Crystal & Symmetry & System & Theory & Remark & Result \\
\hline
Mo$_{7}$Nb & P4/mmm, no. 123 & vanadium-on-molybdenum substitution (site 1 of 4), 1 out of 28 & DFT (PBEsol) & - & average DOS within approximately ±0.4 eV of the Fermi level 0.527 states/eV per atom \\
Ag$_{6}$Pd$_{2}$Pt & C2/m, no. 12 & (1 0 0) facet, thickness t = 8.4 Å & hybrid DFT (HSE06) & - & work function 4.3 eV \\
Cu$_{2}$AgPt & I4/mmm, no. 139 & gold-on-copper substitution (Au$_{\mathrm{Cu}}$), 1 out of 16 & DFT (PBEsol) & - & energy of substitution 0.3 eV \\
MoNb$_{8}$ & - & slab model of the (110) surface, ~14 Å thick & DFT (r2SCAN) & - & work function 4.6 eV \\
PdPt$_{6}$Ca$_{3}$B$_{2}$ & C2/m, no. 12 & gold-on-platinum substitution (Au$_{\mathrm{Pt}}$), 1 out of 18 & optB88-vdW & doubtful: it includes the strain energy of another functional's geometry & energy of substitution 0.9 eV \\
In$_{6}$NP$_{4}$As & R3, no. 146 & - & PET-OMAD-S (machine-learned potential) & - & Hill-averaged shear modulus G$_{H}$ 30.21 GPa; Hill Young's modulus E$_{H}$ 78.88 GPa; single-crystal elastic constant C11 111.9 GPa; single-crystal elastic constant C12 52.51 GPa; single-crystal elastic constant C13 37.82 GPa; single-crystal elastic constant C33 129.1 GPa \\
alpha-lithium azide & - & - & PBEsol+D3(BJ) & - & calculated lowest direct band-gap energy E$_{dir}$ 4.329 eV \\
In$_{9}$Au$_{3}$SrBa$_{2}$ & Fmm2, no. 42 & - & rMS-RPBEl & - & average DOS within approximately ±0.4 eV of the Fermi level 0.407 states/eV per atom \\
Sc$_{3}$Sb$_{2}$S & P$\bar{3}$m1, no. 164 & - & DFT (PBEsol) & - & average DOS within approximately ±0.4 eV of the Fermi level 0.365 states/eV per atom \\
Pb$_{5}$SSe$_{2}$Te$_{2}$ & Imm2, no. 44 & - & SG4 & doubtful: it includes the strain energy of another functional's geometry & heat of formation -0.4 eV atom⁻¹ \\
Ti$_{3}$C$_{2}$N & C2/m, no. 12 & molybdenum-on-titanium substitution (Mo$_{\mathrm{Ti}}$) (site 2 of 2), 1 out of 15 & DFT (r2SCAN) & - & unit-cell edge length a 5.257 Å; unit cell dimension b 9.129 Å; unit-cell edge length c 3.040 Å; avg. dopant–NN distance (6 neighbors) 2.167 Å; ΔV$_{atom}$/V$_{atom}$ 0.221 % \\
PdSc & Pm$\bar{3}$m, no. 221 & - & DFT (PBEsol) & - & average DOS within approximately ±0.4 eV of the Fermi level 0.720 states/eV per atom \\
GaCuOS & P2$_{1}$/c, no. 14 & (0 0 1) facet, thickness t = 14.7 Å & hybrid DFT (HSE06) & - & γ$_{surf}$ 0.6 J m⁻² \\
PbMgSe$_{2}$ & P$\bar{1}$, no. 2 & neutral selenium vacancy (V$_{\mathrm{Se}}$) (next to 3 Mg and 3 Pb), 32-atom simulation cell, with respect to the elemental phases & DFT (PBEsol) & - & ΔE$_{f}$ 2.5 eV \\
Si4CGe3 & P-4m2 & neutral Ge vacancy (site 1 of 2), 64-atom cell & hybrid DFT (HSE06) & - & average DOS within approximately ±0.4 eV of the Fermi level 0.032 states/eV per atom \\
Ga4AlP4As & I-4m2 & (100) surface, 7.8 Å film & hybrid DFT (HSE06) & - & average nearest-neighbor distance 2.348 Å; height difference between the highest and lowest nuclei in the film 6.557 Å; shortest interatomic distance 2.323 Å \\